Q: What does PBE give for a two-dimensional structure of ordered Ga2Se0.5S2.5 (fixed Sc4SeS5 cell) (remark: doubtful)?
A: The average nearest-neighbor distance ⟨d_NN⟩ is 2.274 angstrom.